DFT (r2SCAN) predicts that gallium oxide (Ga$_2$O$_3$) (C2/m) (β-Ga2O3 structure, b < c < a, β = 104°, uniaxial strain perpendicular to (010), in-plane lattice parameters fixed) (remark: past the first instability in r2SCAN) has a distance between the Ga-O neighbours that the load stretches most (at 27% tensile strain) of 2.866 Å.